orthorhombic YScInN3(010) (space group Pmmn) (film 9.4 angstroms in thickness) was studied in DFT (PBEsol), where its calculated electronic band gap equals 1.2 eV.
orthorhombic In2AlN2As (space group Imm2) was studied in DFT (PBEsol), where its electronic DOS in a window of about ±0.2 eV centered on the Fermi energy equals 0.044 states/eV per atom, its Voigt–Reuss–Hill shear modulus equals 47.40 GPa, its aggregate Young's modulus Y (VRH) equals 124.2 GPa, its Poisson's ratio (Hill) equals 0.311, its calculated Vickers hardness (empirical relation) equals 7.157 GPa and its v_L (polycrystal) equals 5.448 km/s.
Within PET-OMAD-S (machine-learned potential), TiTa2C2 (space group C2/c) is found to have a cell volume per atom of 12 Å³ per atom.
Nitrogen replacing boron (next to 4 Ru) in tetragonal Ca2Ru3CoB4 (space group P-4m2) (sublattice concentration 1/16) was studied in DFT (r2SCAN), where its electronic DOS in a window of about ±0.4 eV centered on the Fermi energy equals 0.434 states/eV per atom.
Within DFT (r2SCAN), a neutral aluminum monovacancy (next to 3 Al, 4 Pt and 3 Ru) in monoclinic Ru3Pt4NiAl4 (space group Cm) (36-atom supercell, referenced to the pure elements) is found to have a formation energy E_f of 1.7 eV.
Hf8Al (space group I4/mmm) was studied in DFT (PBEsol), where its bulk modulus K equals 112 GPa.
orthorhombic Ti6Nb3Fe2Co (space group Cmmm) was studied in DFT (PBEsol), where its average distance between Fe and its 8 nearest neighbours equals 2.543 angstrom.
Within r2SCAN+SOC, a neutral barium monovacancy (next to 3 I, 1 Pd and 2 Se) in monoclinic Ba4PdSeI2 (space group P2/m) (calculated in a cell of 32 atoms) is found to have an electronic DOS in a window of about ±0.4 eV centered on the Fermi energy of 0.580 states/eV per atom.
Within PET-OMAD-S (machine-learned potential), tetragonal TiNb(110) (space group P4/mmm) (film 12.1 angstroms in thickness) is found to have a surface energy per unit area of 1.8 J/m².
Within hybrid DFT (HSE06), monoclinic OsRuFe2P4 (space group Pm) (remark: doubtful) is found to have a cell volume per atom of 12 Å³ per atom.
The (001) surface of Ti2NbPd8 (space group C2/m) (12.0 Å film) was studied in mBEEF (remark: doubtful: it includes the strain energy of another functional's geometry), where its surface energy per unit area equals 1.7 J/m².
Within hybrid DFT (HSE06), cubic Ir6Al2B(111) (space group Fm-3m) (film 9.1 angstroms in thickness) is found to have a calculated electronic band gap of 0.0 eV.